Computed values

1. amorphous InGaZnO4 of low density (5.53 g/cm³), O atom (bonded to 3 Ga; 2.57 Å from the defect) at an O vacancy (charge +2; the missing O was bonded to 2 Ga and 2 Zn; nearest metals Zn at 2.1 Å, Ga at 2.3 Å, Ga at 2.4 Å, Zn at 2.4 Å and Ga at 2.9 Å): LAK on r2SCAN geometries (remark: such values missed their lab check; a learned potential made the glass) quadrupole coupling C_Q of ¹⁷O 5.99 MHz
2. amorphous mixed oxide of indium, gallium and zinc in the atomic proportions 1:3:6, O atom (bonded to 1 Ga and 3 Zn; 3.01 Å from the defect) at interstitial H (charge -1; as H on metal; nearest metals Zn at 1.6 Å, Zn at 1.7 Å, Ga at 2.3 Å, Zn at 2.8 Å and In at 3.1 Å): DFT-r2SCAN (remark: such values missed their lab check; a learned potential made the glass; usually not the lowest form at this charge) quadrupole coupling C_Q of ¹⁷O 2.45 MHz, field-gradient asymmetry η 0.47
3. amorphous mixed oxide of indium, gallium and zinc in the atomic proportions 2:1:1, O atom (bonded to 2 In and 1 Ga at 1.94 to 2.22 Å), quenched, defect-free, sample ID 6: HSE06 on r2SCAN geometries (remark: such values missed their lab check; a learned potential made the glass) quadrupole coupling C_Q of ¹⁷O 2.94 MHz
4. amorphous mixed oxide of indium, gallium and zinc in the atomic proportions 1:1:2, O atom (bonded to 1 In and 3 Zn; 3.37 Å from the defect) at interstitial H (charge -1; as H on metal; nearest metals Zn at 1.7 Å, In at 1.9 Å, Ga at 2.9 Å, Zn at 3.4 Å and Zn at 3.5 Å): LAK on r2SCAN geometries (remark: such values missed their lab check; a learned potential made the glass; usually not the lowest form at this charge) quadrupole coupling C_Q of ¹⁷O -3.47 MHz
5. amorphous mixed oxide of indium, gallium and zinc in the atomic proportions 3:1:2, O atom (bonded to 2 Ga and 1 Zn; 2.56 Å from the defect) at an O vacancy (charge +2; the missing O was bonded to 1 In, 1 Ga and 2 Zn; nearest metals Ga at 1.9 Å, In at 2.4 Å, Zn at 2.4 Å, Zn at 2.9 Å and Zn at 3.0 Å): HSE06 on r2SCAN geometries (remark: such values missed their lab check; a learned potential made the glass; includes a lasting rearrangement of the glass) quadrupole coupling C_Q of ¹⁷O 3.38 MHz
6. amorphous mixed oxide of indium, gallium and zinc in the atomic proportions 5:1:3, O atom (bonded to 2 In and 2 Zn; to 3 In and 1 Zn without the defect; 3.35 Å from the defect) at an O vacancy holding one H (charge +1; as H on metal; the missing O was bonded to 3 In and 1 Zn; nearest metals Zn at 1.6 Å, In at 2.1 Å, In at 2.6 Å, Zn at 3.0 Å and In at 3.0 Å): DFT-r2SCAN (remark: such values missed their lab check; a learned potential made the glass) quadrupole coupling C_Q of ¹⁷O 4.72 MHz, field-gradient asymmetry η 0.48
7. amorphous In-Ga oxide (In:Ga = 3:1), O atom (bonded to 2 In and 1 Ga at 1.83 to 2.19 Å), defect-free, quenched sample 1: r2SCAN with semicore states (remark: such values missed their lab check; a learned potential made the glass) quadrupole coupling C_Q of ¹⁷O 4.88 MHz
8. amorphous indium gallium oxide with an atomic In:Ga ratio of 2:1, O atom (bonded to 3 In and 1 Ga; 3.28 Å from the defect) at interstitial H (charge -1; as a hydroxyl; nearest metals Ga at 2.4 Å, In at 2.5 Å, Ga at 2.6 Å, In at 2.6 Å and In at 2.7 Å): LAK on r2SCAN geometries (remark: such values missed their lab check; a learned potential made the glass; metals trap two of the electrons, and in HSE06 such forms are almost never as stable as charge +1) quadrupole coupling C_Q of ¹⁷O -3.65 MHz
9. amorphous mixed oxide of indium, gallium and zinc in the atomic proportions 1:4:1, O atom (bonded to 1 In, 1 Ga and 1 Zn; 2.39 Å from the defect) at an O vacancy (charge +2; the missing O was bonded to 2 In and 1 Ga; nearest metals Ga at 2.2 Å, In at 2.5 Å, In at 2.6 Å, Ga at 3.1 Å and In at 3.4 Å): HSE06 on r2SCAN geometries (remark: such values missed their lab check; a learned potential made the glass) quadrupole coupling C_Q of ¹⁷O 5.39 MHz
10. Ga<sub>2</sub>O<sub>3</sub> in the amorphous phase, O atom (bonded to 3 Ga at 1.85 to 1.87 Å), quenched, defect-free, sample ID 2: r2SCAN with semicore states (remark: such values missed their lab check; a learned potential made the glass) quadrupole coupling C_Q of ¹⁷O 5.82 MHz
11. amorphous indium gallium oxide with an atomic In:Ga ratio of 1:1, O atom (bonded to 2 In and 2 Ga at 1.88 to 2.23 Å), quenched, defect-free, sample ID 2: HSE06 on r2SCAN geometries (remark: such values missed their lab check; a learned potential made the glass) quadrupole coupling C_Q of ¹⁷O -1.89 MHz
12. amorphous In-Ga-Zn oxide (In:Ga:Zn = 3:1:1), O atom (bonded to 1 In, 2 Ga and 1 Zn at 1.92 to 2.28 Å), defect-free, quenched sample 2: LAK on r2SCAN geometries (remark: such values missed their lab check; a learned potential made the glass) quadrupole coupling C_Q of ¹⁷O -2.22 MHz